Calculated properties

Compound & Space group & Theory & Remark & Atomic volume [Å^3/atom] \\
\hline
BiTiO3 & R-3c & PET-OMat-S (machine-learned potential) & - & 12.3 \\
MgMnCo$_{2}$ & R-3m & DFT-PBEsol & doubtful & 11.8 \\
Al$_{2}$SnSe & I-42d & DFT-HSE06 & - & 26.9 \\
Hf6PtAl2 & P-62m & DFT-r2SCAN & - & 20.0 \\